Crystal	Method	Energy change on exchange with a surface atom [eV]
magnesium adatom on rhodium (110)	PBEsol	0.325